[HSE06] cubic diamond (C), magnesium–germanium defect pair (Mg_C–Ge_C), spin-1/2 center with charge -1, near-Cs symmetry: net spin on all the C atoms = 0.96 electrons, net spin on all the Ge atoms = 0.01 electrons, net spin on all the Mg atoms = 0.02 electrons
[PBEsol on HSE06 geometries] beta-SiC, platinum substituting for silicon (Pt_Si), 3C, charge state -1, S = 3/2, approximately Td symmetry: net spin on all the C atoms = 1.50 electrons, net spin on all the Pt atoms = 0.58 electrons, net spin on all the Si atoms = 0.91 electrons